Calculated properties

crystal; symmetry; case; functional; remark; ionization potential (IP) [eV]
AgCdGaTe₃(010) surface; #8; 4.4 Å thin film; HSE; -; 5.67
CrSeI; P21/m; sheet, 1 layer; HSE; -; 5.88
TiSn₃S₃Se₅; #6; free-standing 2D crystal, thickness 1 layer; HSE06+D3; doubtful; 6.63
SrBi₂O₆(10-11) surface; #193; 6.6 Å thin film; HISS; -; 8.66
Ge3O4; Pbam; (010) surface, 8.4 Å film; DFT-LDA; -; 6.17
ordered MgS₀.₅Se₀.₅(110) surface; #122; 10.2 Å thin film; r²SCAN; -; 6.39
RhAl₃S₆(11-20) surface; #148; 9.0 Å thin film; r²SCAN; -; 6.55
SnGe₄Si(100) surface; #119; 8.2 Å slab, dangling bonds saturated with H; WC; -; 4.20
In₅PAsSb₃(010) surface; #44; 8.9 Å thin film; r²SCAN; -; 4.82
Mg3Hf2TiN6; -; (100) film, about 13 Å thick (on the ordered crystal's own axes), with Ca for the outermost Mg; r²SCAN; -; 2.86
ScSb₅Se₃Te₆; #8; free-standing 2D crystal, thickness 1 layer; r2SCAN+D3(BJ); doubtful; 5.26
SrPuO4; R-3m; (11-20) surface, 3.9 Å film; GGA-PBEsol; -; 3.65
GdSeO3Cl; Pnma; (010) surface, 7.0 Å film; HISS; -; 8.72
CdHg₂Zn₂Se₅(100) surface; #44; 8.3 Å thin film; HSE; -; 5.90
LaPbO₂Cl(010) surface; #11; 8.2 Å thin film; GGA-PBEsol; -; 4.95
Ga₂NP; -; (110) slab, ~9 Å thick, indexed on the ordered crystal's axes, outermost P replaced by As; r²SCAN; -; 5.52
RbMoPO₅Cl(100) surface; #129; 12.9 Å thin film; HSE; -; 6.71
Pb₂CdS₃(001) surface; #63; 11.7 Å thin film; r2SCAN+SOC; -; 4.75
ordered HgS₀.₆Se₀.₄(100) surface; #5; 18.9 Å thin film; HISS+SOC; -; 6.50
SrH2S2; P-3m1; sheet, 2 layers; HSEsol; -; 5.94
Zr₃Al₂O(001) surface; #213; 5.5 Å thin film; r2SCAN+rVV10; -; 3.46
InAlPSb; P3m1; (11-20) surface, 8.5 Å film; WC; -; 5.17
Sr2ScO3Cl; P4/nmm; (100) surface, 4.1 Å film; GGA-PBEsol; -; 5.41
CuBiSF₂(100) surface; #63; 7.7 Å thin film; HSE; -; 6.47
TlInF₃(100) surface; #139; 8.6 Å thin film; HSE; -; 6.09
C₂N₂H₅Cl; #36; free-standing 2D crystal, 3 layers thick; rev-vdW-DF2; doubtful; 7.36
Mg₂Cd₃S₂Se₃(010) surface; #8; 6.3 Å thin film; HSE; -; 6.48
anticotunnite Li₂O(001) surface; -; 5.8 Å thin film; EV93; -; 3.15
RbBr₂Cl(010) surface; #8; 12.8 Å thin film; HSE; -; 7.29
MgHgS2; Pmc21; (010) surface, 14.0 Å film; HSEsol; -; 6.86
Sr₂TiO₃F₂(100) surface; #129; 7.5 Å thin film; r²SCAN; -; 5.89
PbSbO₂I(100) surface; #63; 5.7 Å thin film; GGA-PBEsol; -; 6.18